We ran B3LYP on NaAlTi$_7$O$_{16}$ (space group No. 25) and found that its ρ$_{calc}$ is 3.09 g cm⁻³ and its formation energy ΔE$_{cp}$ relative to the most competing phases is 79 meV/atom.
We ran DFT-r2SCAN on Mo$_4$ReSi$_3$ (space group No. 140) and found that its ρ$_{calc}$ is 9.63 g cm⁻³, its formation energy ΔE$_{cp}$ relative to the most competing phases is 18 meV/atom, its crystal binding energy relative to isolated atoms is 5.87 eV atom⁻¹ and its density of states at the Fermi level is 0.71 per eV per atom.
When Sc2RhTa3O6F12 (space group P-3) is calculated with r2SCAN+rVV10, the ρ$_{calc}$ is 5.39 g cm⁻³, the formation energy ΔE$_{cp}$ relative to the most competing phases is 63 meV/atom and the crystal binding energy relative to isolated atoms is 6.12 eV atom⁻¹.
When Y$_4$NiRh$_3$BiTe$_3$ (space group No. 160) is calculated with r2SCAN+rVV10, the ρ$_{calc}$ is 8.07 g cm⁻³, the formation energy ΔE$_{cp}$ relative to the most competing phases is 17 meV/atom and the crystal binding energy relative to isolated atoms is 5.26 eV atom⁻¹.
When Ni2Zr3S6 (space group R3) is calculated with r2SCAN+rVV10, the ρ$_{calc}$ is 4.84 g cm⁻³, the formation energy ΔE$_{cp}$ relative to the most competing phases is -2 meV/atom and the crystal binding energy relative to isolated atoms is 5.72 eV atom⁻¹.
When SrZrN$_2$ (space group No. 166) is calculated with DFT-r2SCAN, the ρ$_{calc}$ is 5.89 g cm⁻³, the formation energy ΔE$_{cp}$ relative to the most competing phases is -85 meV/atom and the crystal binding energy relative to isolated atoms is 5.83 eV atom⁻¹.
We ran DFT-r2SCAN on LiSi$_{11}$B$_6$ (space group No. 64) and found that its ρ$_{calc}$ is 2.30 g cm⁻³, its formation energy ΔE$_{cp}$ relative to the most competing phases is 59 meV/atom and its crystal binding energy relative to isolated atoms is 5.05 eV atom⁻¹.
Measurements on CaY2S4 (Yb3S4 type, Pnma) find a density of 3.48 g/cm³ (low-temperature modification, X-ray). When spinel CaY$_2$S$_4$ is calculated with DFT-r2SCAN, the ρ$_{calc}$ is 3.04 g cm⁻³, the formation energy ΔE$_{cp}$ relative to the most competing phases is 43 meV/atom and the crystal binding energy relative to isolated atoms is 5.54 eV atom⁻¹.
Experimentally, Lu2CdS4 (Fd-3m) has a density of 5.91 g/cm³ (spinel, calculated from lattice parameters). We ran r2SCAN+rVV10 on Lu2CdS4 (space group Fd-3m) and found that its ρ$_{calc}$ is 5.87 g cm⁻³, its formation energy ΔE$_{cp}$ relative to the most competing phases is -24 meV/atom and its crystal binding energy relative to isolated atoms is 5.18 eV atom⁻¹.
We ran r2SCAN+U on lead manganite (space group No. 160) and found that its ρ$_{calc}$ is 8.29 g cm⁻³, its formation energy ΔE$_{cp}$ relative to the most competing phases is 179 meV/atom and its density of states at the Fermi level is 0.33 per eV per atom.
We ran DFT-r2SCAN on CaCeAs$_2$ (space group No. 166) and found that its ρ$_{calc}$ is 5.15 g cm⁻³, its formation energy ΔE$_{cp}$ relative to the most competing phases is 5 meV/atom and its crystal binding energy relative to isolated atoms is 4.47 eV atom⁻¹.
We ran DFT-r2SCAN on InGa4AlN6 (space group Pmm2) and found that its ρ$_{calc}$ is 5.90 g cm⁻³, its formation energy ΔE$_{cp}$ relative to the most competing phases is 45 meV/atom and its crystal binding energy relative to isolated atoms is 4.52 eV atom⁻¹.
We ran DFT-PBEsol on Ra4PdPt4Cd (space group C2/m) and found that its ρ$_{calc}$ is 11.90 g cm⁻³ and its density of states at the Fermi level is 0.30 per eV per atom.
We ran r2SCAN+D4 on Bi$_2$CdI$_2$ (space group No. 166) and found that its ρ$_{calc}$ is 6.82 g cm⁻³.
When KCu$_4$Se$_3$ (space group No. 123) is calculated with DFT-r2SCAN, the ρ$_{calc}$ is 5.67 g cm⁻³, the formation energy ΔE$_{cp}$ relative to the most competing phases is 13 meV/atom, the crystal binding energy relative to isolated atoms is 3.45 eV atom⁻¹ and the density of states at the Fermi level is 0.37 per eV per atom.
We ran r2SCAN+rVV10 on Ag$_3$AuIn$_2$Ga$_2$Te$_8$ (space group No. 81) and found that its ρ$_{calc}$ is 6.28 g cm⁻³ and its formation energy ΔE$_{cp}$ relative to the most competing phases is 16 meV/atom.
We ran r2SCAN+rVV10 on HfTi$_2$B$_6$ (space group No. 166) and found that its ρ$_{calc}$ is 6.97 g cm⁻³, its formation energy ΔE$_{cp}$ relative to the most competing phases is 25 meV/atom, its crystal binding energy relative to isolated atoms is 7.13 eV atom⁻¹ and its density of states at the Fermi level is 0.11 per eV per atom.
When CsTiMoO$_4$(AsO$_4$) (space group No. 143) is calculated with DFT-r2SCAN, the ρ$_{calc}$ is 3.74 g cm⁻³, the formation energy ΔE$_{cp}$ relative to the most competing phases is 12 meV/atom and the crystal binding energy relative to isolated atoms is 5.30 eV atom⁻¹.
We ran DFT-r2SCAN on Ba$_4$Pb$_3$Ti$_4$Nb$_4$O$_{24}$ (space group No. 166) and found that its ρ$_{calc}$ is 6.84 g cm⁻³, its formation energy ΔE$_{cp}$ relative to the most competing phases is 55 meV/atom, its crystal binding energy relative to isolated atoms is 6.21 eV atom⁻¹ and its density of states at the Fermi level is 0.20 per eV per atom.
We ran DFT-r2SCAN on Cu$_3$Zn$_5$Al$_3$ (space group No. 160) and found that its ρ$_{calc}$ is 6.61 g cm⁻³, its formation energy ΔE$_{cp}$ relative to the most competing phases is 74 meV/atom, its crystal binding energy relative to isolated atoms is 2.78 eV atom⁻¹ and its density of states at the Fermi level is 0.21 per eV per atom.
When MgGa$_6$Al$_5$Nb$_3$O$_{24}$ (space group No. 8) is calculated with DFT-r2SCAN, the ρ$_{calc}$ is 4.80 g cm⁻³ and the formation energy ΔE$_{cp}$ relative to the most competing phases is 29 meV/atom.
When SiAsH (space group No. 160) is calculated with r2SCAN+rVV10, the ρ$_{calc}$ is 2.97 g cm⁻³, the formation energy ΔE$_{cp}$ relative to the most competing phases is 47 meV/atom and the crystal binding energy relative to isolated atoms is 3.43 eV atom⁻¹.
When In$_2$NbS$_2$ (space group No. 187) is calculated with r2SCAN+rVV10, the ρ$_{calc}$ is 5.90 g cm⁻³, the crystal binding energy relative to isolated atoms is 4.50 eV atom⁻¹ and the density of states at the Fermi level is 0.266 per eV per atom.
When Ca3GaO (space group Pm-3m) is calculated with DFT-r2SCAN, the ρ$_{calc}$ is 3.15 g cm⁻³, the formation energy ΔE$_{cp}$ relative to the most competing phases is 14 meV/atom, the crystal binding energy relative to isolated atoms is 3.90 eV atom⁻¹ and the density of states at the Fermi level is 0.31 per eV per atom.